DFT results

hexagonal Zr5Ge3 (P63/mcm), on the r2SCAN structure by RPA -> cohesive energy 6.03 eV per atom
tetragonal Sr-122 (I4/mmm) by r2SCAN -> cohesive energy 4.02 eV per atom
perovskite cesium calcium chloride by r2SCAN -> cohesive energy 3.94 eV per atom
full-Heusler Co2TiGa by r²SCAN+rVV10 -> cohesive energy 5.00 eV per atom
α-aluminum oxyhydroxide by r2SCAN -> cohesive energy 5.39 eV per atom
B2 nitinol by r2SCAN -> cohesive energy 4.98 eV per atom
marokite (CaMn2O4) by r2SCAN -> cohesive energy 5.33 eV per atom
zinc-blende AlAs (F-43m), on the r2SCAN structure by AFQMC -> cohesive energy 3.90 eV per atom; vs measured: cohesive energy 3.78 eV per atom